DFT results

α-cristobalite SiO2(101) with 4.9 single silanols per nm², band of the bend of OH bonded to Si (mixed with the Si-O stretch of OH bonded to Si; motion of the slab's own bonds; the higher in wavenumber of 2 such; 2 modes per cell) at the reacting site before the step O-SiMe3* + SiCl4 → O-SiCl3* + SiMe3Cl (earlier: SiMe3(NMe2) binds at O-H and loses NMe2 as HNMe2), 1.6 nm² cell by DFT (PBEsol) (remark: not checked against measurements; rough, from few k-points) -> infrared intensity (per cell, summed over both in-plane directions) 230 km/mol
2×1-reconstructed (100) face of silicon with one hydrogen atom chemisorbed on every dimer atom, band of the C-C stretch of CH3 bonded to C (mixed with the N-C stretch of CH2 bonded to C and N; Si-N stretch of N bonded to two C and Si; the lower in wavenumber of 2 such; one mode per cell) at the reacting site after the step Si-H* + Hf(NEtMe)4 → Si-NEtMe* + HfH(NEtMe)3, 1.2 nm² surface cell by DFT (PBEsol) (remark: not checked against measurements; the product may have lower forms) -> infrared intensity (per cell, field normal to the surface) 12 km/mol
β-Si3N4(0001) with 6.0 NH2 and 6.0 NH per nm², band of the rock of CH3 bonded to N (mixed with the antisymmetric deformation of CH3 bonded to N; the highest in wavenumber of 3 such; one mode per cell) at the reacting site after the step N-Hf(NH2)(NMe2)2* + NH3 → N-Hf(NH2)2(NMe2)* + HNMe2 (earlier: Hf(NMe2)4 binds at N-H and loses NMe2 as HNMe2, then NH3 replaces the grafted group's NMe2 with NH2, releasing HNMe2), 1.5 nm² cell by rev-vdW-DF2 (remark: not checked against measurements; the product may have lower forms) -> infrared intensity (per cell, field normal to the surface) 5.9 km/mol
Mo(110), with half a layer of O in threefold hollows (2×1), band of the symmetric Mo-S stretch of SH bonded to three Mo (one mode per cell) at the reacting site after the step H2S → SH* + H* (H2S dissociates at a bond to H), 1.1 nm² cell by r2SCAN+rVV10 (remark: not checked against measurements; the product may have lower forms) -> infrared intensity (per cell, field normal to the surface) 1.6 km/mol
surface-hydroxylated α-Al2O3(0001) with bridge-bonded OH at an areal density of 15.3 nm⁻², band of the symmetric N-C stretch of CH3 bonded to N (mixed with the bend of OH bonded to two Al; rock of CH3 bonded to N; one mode per cell) at the reacting site after the step O-H* + SiMe2(NMe2)2 → O-SiMe2(NMe2)* + HNMe2, 1.4 nm² surface cell by DFT (PBEsol) (remark: not checked against measurements; the product may have lower forms) -> infrared intensity (per cell, field normal to the surface) 25 km/mol
a-InGaZnO4 terminated by OH at an areal density of 6.9 nm⁻², band of the umbrella of CH3 bonded to Si (2 modes per cell) at the reacting site after the step O-H* + O-SiMe2(NMe2)* → (O)2SiMe2* + HNMe2 (earlier: SiMe2(NMe2)2 binds at O-H and loses NMe2 as HNMe2), 1.2 nm² surface cell by r2SCAN+rVV10 (remark: not checked against measurements; one small patch, and a learned potential made the glass; the product may have lower forms) -> infrared intensity (per cell, field normal to the surface) 37 km/mol